1. an O vacancy near the interface of amorphous HfO2 on amorphous InGaZnO4, 0.1 Å into the amorphous InGaZnO4 from interface 2, total charge +2, reaction: H in the O vacancy + H on a nearby anion → the vacancy + H2: HISS + transition-state theory with a kT/h prefactor (remark: one path at one site in one model; the reactants have a lower arrangement; not checked against measurements) log10(k_forward [s⁻¹]), ZPE included, at 125 °C 4.0, log10(k_forward [s⁻¹]), ZPE included, at 400 °C 7.9
2. gaseous OsI4⁻, quartet, anion of: osmium tetraiodide: ωB97X-D3(BJ) distance from the osmium centre to a ligand iodine atom 2.595 Å, smallest I–Os–I bond angle 91 deg, largest I–Os–I bond angle 164 deg
3. the reaction CH3Cl* → CH3* + Cl* on Al/Sc-terminated Al3Sc(111): rev-vdW-DF2 (remark: not checked against measurements) ΔE_r (each adsorbed species calculated separately) -1.70 eV
4. isolated slab with 6 metal-atom layers built from bulk antipolar Pbca ZrO2 in the (100) orientation, indices based on a 10.1 × 5.3 × 5.1 Å unit cell, -1.5% in-plane biaxial strain, no adsorbates: HSE06 on r2SCAN+rVV10 geometries (remark: not checked against measurements) surface formation energy (mean of both faces, relative to the equally strained crystal) 1.8 J/m², total energy referenced to the zero-strain bulk monoclinic phase (space group P21/c) 566.1 meV per cation, total energy of the uncleaved crystal at matching strain relative to that of undeformed monoclinic bulk (space group P21/c) 71.0 meV per cation, absolute vacuum-level difference between the two surfaces 0.00 eV
5. gaseous HfOI2, name: diiodooxohafnium: binary-encounter-Bethe (BEB) theory on Hartree-Fock orbitals with an ωB97M-V threshold (remark: not checked against measurements; Hartree-Fock's electronic state may differ from DFT's) maximum total electron-impact ionization cross section 14.9 Å², electron energy at the ionization cross section maximum 62 eV
6. 4H-silicon carbide (P6_3mc), B_C–O_i complex, 4H polytype, charge +1, Cs symmetry, atom: the defect's B, with 1 O and 2 Si as neighbours: DFT (r2SCAN) highest local vibrational mode (LVM) frequency with only this atom allowed to move 997 cm^-1, middle principal Einstein frequency of the atom with the rest of the lattice held fixed 910 cm^-1, single-atom vibrational frequency in the softest direction with all other atoms frozen 455 cm^-1
7. gas-phase dissociation Ru(EtCp)(dmpd) → Ru(dmpd) + EtCp, dmpd: 2,4-dimethylpentadienyl: B2GP-PLYP-D3(BJ)//ωB97X-D3(BJ) (remark: not checked against measurements) energy required to break the bond at T = 0 K 5.80 eV
8. pristine W(110), tetrakis(dimethylamido)hafnium adsorbed on a full inhibitor layer of trimethylamine (bound by NMe3 → C3H8N* + ½ H2; 3.4 per nm²), supercell area 1.48 nm², p_gas = 10 Pa: transition-state theory on optB88-vdW//r2SCAN+rVV10 (remark: not checked against measurements; with estimated vibrations) log10 of the equilibrium fractional coverage by the intact molecule at 250 °C, ignoring reactions -7.8
9. interstitial H in amorphous In-Ga-Zn oxide (In:Ga:Zn = 1:2:1), 171-atom sample no. 3, Fermi level at the conduction band minimum, against ½H2: HISS (remark: a learned potential made the glass; not checked against measurements) E_f at the most stable site (q = +1) -0.40 eV, most-stable-site formation energy (charge -1, only hydridic H counted at -1) 0.29 eV
10. cubic BAs (F-43m), Ti on B's site, neutral, 1 unpaired electron, Ti relaxed off the site, like an interstitial beside a vacancy, 1e20 defects/cm³: PBEsol (partly with r2SCAN force constants) + T-matrix and Boltzmann transport (remark: the same calculation in r2SCAN missed its lab check; leaves out scattering by the defect's spin or reorientation; rough, as its electronic state depends on the k-points; sensitive to a small gap between the defect's levels) lattice thermal conductivity at 300 K with defect scattering from the mass difference only 394 W/m·K, lattice thermal conductivity at 300 K with defect scattering from force-constant changes only 77.7 W/m·K
11. bare RuAl(110), Cl atom (bonded to Al) of intact adsorbed AlCl3, coverage 1.00 per nm²: RPBE ΔSCF on r2SCAN+rVV10 geometries (remark: not checked against measurements; at best metastable, as a reacted form is lower) Cl 2p3/2 XPS chemical shift referenced to Cl bonded to Al in the free AlCl3 molecule after addition of the adsorbate-free surface's work function -3.21 eV
12. solid Hf(hmds)(C5H5)Cl2, hypothetical P-1 molecular crystal with 2 formula units in the primitive cell, packing taken from the Ti analog: rev-vdW-DF2 density 1.872 g cm⁻³
13. adsorbed CH2 on the aluminum-terminated (001) surface of θ-phase CuAl2 already carrying 4.1 CH3 per square nanometer, A = 1.46 nm²: rev-vdW-DF2 (remark: the surface itself rearranges) net Bader charge of the adsorbate -1.40 e, ΔWF on adsorption 0.01 eV, highest harmonic vibrational frequency of the adsorbate 2984 cm^-1
14. polar orthorhombic (Pca21) Hf0.5Zr0.5O2 with Ge on 3.12% of the cation sites, stress-free, one quasi-random Zr16Hf15GeO64 cell, lowest unconstrained path found for polarization reversal in 32 formula units: r2SCAN+rVV10 (remark: not checked against measurements) switching barrier E_b 32.5 meV per formula unit
15. bare amorphous InGaZnO4, Si atom (in SiH3; bonded to 3 H, and to O of the surface; one of 2 alike) of reacted Si2H6 (split into H3OSi (with O from the slab, with no bond to the surface) and SiH3 (on O)), coverage 0.86 per nm²: r2SCAN on r2SCAN+rVV10 geometries (remark: one small patch, and a learned potential made the glass; other products may be lower) Q_Bader of Si (ground state) 2.79 e, atoms-in-molecules (AIM) charge on Si with the core vacancy present and its charge counted 2.23 e, core-hole-induced increase in the adsorbate's Bader electron count (overestimates CT) 0.23, initial-state Si 2p3/2 CLS range over like atoms (max − min) 0.33 eV
16. sinoite (disilicon dinitride oxide), point defect Cu_Si, ground-state structure at each charge state q: hybrid DFT (HSE06) (remark: the supercell may bias an open shell's anisotropy; not checked against measurements) lowest principal value of the force dipole tensor at defect charge q = -1, Fermi level at the top of the valence band (positive when it dilates the crystal) 3.8 eV, intermediate principal value of the elastic dipole tensor (positive = expansive) for charge state -1, Fermi level at the VBM 6.4 eV, largest principal elastic dipole component, q = -1, Fermi level referenced to and set at the VBM (positive sign for lattice dilation) 13.0 eV
17. Al(Me-amd)(CH3) adsorbed on Ru(10-15), Me-amd: N,N'-dimethylacetamidinate: rev-vdW-DF2 (remark: this method missed its lab check; some starts fell apart, so it may be short-lived) formation energy referenced to solid Al and gas-phase CH4, NH3 and H2 0.60 eV
18. bare wurtzite ZnO(10-10), reaction Zn* + NbF5(g) → [1 Nb in Zn's place, with 3 F adsorbed]* + ZnF2(g) at a top Zn atom (originally bonded to 3 O), 1.34 nm² cell: rev-vdW-DF2//r2SCAN+rVV10 (remark: not checked against measurements) ΔE of the conversion reaction -0.25 eV
19. bare monoclinic HfO2(001), ordered monolayer of the alcohol C4H10O (R-OH → RO* + H*, R = butyl, H* on a surface anion), 2.53 molecules per nm², 2 per cell: rev-vdW-DF2 (remark: not checked against measurements) SAM formation energy per molecule vs the unfunctionalized surface and gas-phase precursor (negative if exothermic) -2.47 eV, area-normalized reaction energy with respect to the uncoated substrate and the vapor (negative values favorable) -6.2 eV/nm²
20. a-SiO2 with a surface OH coverage of 4.1 per nm², reaction O-H* + MoO2Cl2 → O-MoO2Cl* + HCl at a full inhibitor layer of tris(dimethylamino)(methyl)silane (bound by SiMe(NMe2)3 + H* → SiC5H15N2* + C2H7N; 1.4 per nm²), supercell area 1.45 nm², p_gas = 10 Pa: transition-state theory on rev-vdW-DF2//r2SCAN+rVV10 (remark: not checked against measurements; one patch of a glass that a learned potential made; the slab has a lower form; with estimated vibrations) log₁₀ of the net reaction rate per surface site (s⁻¹) at 250 °C, side reactions ignored -2.8, log₁₀ of the net reaction rate per surface site (s⁻¹) at 400 °C, side reactions ignored -2.5, log₁₀ of the net reaction rate per surface site (s⁻¹) at 550 °C, side reactions ignored -2.3
21. Si(111) with one H bonded to every outermost Si atom, etch step (*Si)SiH3 + HCl(g) → *SiH + SiH3Cl(g) (HCl breaking the last Si-Si back bond), cell area 1.15 nm²: r2SCAN+rVV10 ZPE correction to the activation energy from the adsorbed state -0.02 eV, zero-point energy correction to the transition-state energy, relative to the separated reactants 0.01 eV, zero-point vibrational energy correction to the adsorption energy before reaction 0.03 eV, ZPE correction to the reaction energy (separated reactants → separated products) 0.06 eV
22. S-doped Σ3 (112)[1-10] symmetric tilt grain boundary of fcc Cu, A = 0.63 nm² per solute: DFT (PBEsol) (remark: only its sign in r2SCAN was checked against measurements) Rice-Wang change in cleavage work per impurity atom (negative when embrittling), impurity at its minimum-energy site on either cleaved surface -1.98 eV
23. NH3(ads) → NH2(ads) + H(ads) on Mo(110) at an O precoverage of 8.0 nm⁻², A = 1.12 nm²: RPBE//rev-vdW-DF2 activation barrier relative to the adsorbed reactant 1.13 eV, E_a,rev (from separately adsorbed products) 1.21 eV, difference in gas-referenced transition-state energy between the covered and clean surfaces (covered − clean) 0.27 eV
24. gas-phase reaction Nb(vinyl)Cl4 → NbCl4 + vinyl: a collision-limit estimate on PBE0-D3(BJ) (remark: not checked against measurements) log10 of the upper limit to the high-pressure-limit rate constant (s⁻¹) at 200 °C -2.3, log10 of the upper limit to the high-pressure-limit rate constant (s⁻¹) at 300 °C 1.3, log10 of the upper limit to the high-pressure-limit rate constant (s⁻¹) at 400 °C 3.9
25. TiO2 (rutile phase, 8-f.u. supercell, 1 Ti replaced with C), stress-free, space group Cm, the ideal rutile cell's axes a ≤ b: DFT-LDA (remark: not checked against measurements; the cell is polar, so this may be a frozen ferroelectric's response; undoped rutile TiO2 comes out much too soft; includes local shifts around the defects) ionic polarisation (point-charge model, formal valences) 34.9 μC/cm2
26. amorphous Ga-Zn oxide (Ga:Zn = 1:5), O atom (bonded to 4 Zn; 2.78 Å from the defect) at an O vacancy holding one H (charge -1; as H on metal; the missing O was bonded to 4 Zn; nearest metals Zn at 1.4 Å, Zn at 1.6 Å, Zn at 1.8 Å, Zn at 2.2 Å and Zn at 3.6 Å): HSE06 on r2SCAN geometries (remark: such values missed their lab check; a learned potential made the glass; metals trap two of the electrons, and in HSE06 such forms are almost never as stable as charge +1) ¹⁷O C_Q -2.25 MHz
27. zinc blende ZnO with Li on 16.7% of the cation sites and B on 16.7% of the cation sites, stress-free, one quasi-random Zn32Li8B8O48 cell: r2SCAN+rVV10 average AIM (Bader) charge of Zn 1.29 e, average AIM (Bader) charge of B 2.42 e, average AIM (Bader) charge of Li 0.89 e, average AIM (Bader) charge of O -1.41 e
28. O vacancy occupied by a single H atom in amorphous In-Ga-Zn-O (In:Ga:Zn = 1:4:1), mean over sites, Fermi level at the conduction band minimum, against ½O2 and ½H2: HSE06 (relaxed in HSE06) (remark: a learned potential made the glass; not checked against measurements; some of its traps are shallow in r2SCAN, and may ionise in a larger cell) formation energy in charge state -1 4.59 eV
29. V_N in an amorphous-Al2O3 stack between TiN(001) electrodes, electrode side of interface 1, 4.2 Å from the interface, 6 Ti neighbours, 8.6×10¹³ /cm²: DFT (PBEsol) (remark: one site in one model; only its sign was checked against measurements) ΔΦ_e, positive for increasing effective work function 0.02 eV
30. the gas-phase reaction YI2 → YI + I: a collision-limit estimate on ωB97M(2)//PBE0-D3(BJ) (remark: not checked against measurements) log10 of the upper limit to the high-pressure-limit rate constant (s⁻¹) at 200 °C -23.5, log10 of the upper limit to the high-pressure-limit rate constant (s⁻¹) at 300 °C -16.8, log10 of the upper limit to the high-pressure-limit rate constant (s⁻¹) at 400 °C -12.1
31. solution equilibrium [Ge(OH)6]^2- + C2H2O4 <=> [Ge(C2O4)(OH)4]^2- + 2 H2O with water as the solvent, ligand, in any protonation state: oxalate: ωB97M-V/SMD//B3LYP-D4 with no outer waters (remark: not checked against measurements, and ωB97M-V/SMD's mean absolute error on binding constants is 8.1 log units) decadic logarithm of K_eq at 25 °C 26.2, Δ_rG⦵(25 °C) -149.4 kJ/mol
32. gas-phase dissociative ionization e⁻ + Ru(C2Me2)(CO)4 → Ru(CO)4 + MeC≡CMe⁺ + 2 e⁻, C2Me2: 2-butyne: B2GP-PLYP-D3(BJ)//ωB97X-D3(BJ) (remark: not checked against measurements) 0 K thermochemical limit for the reaction 10.48 eV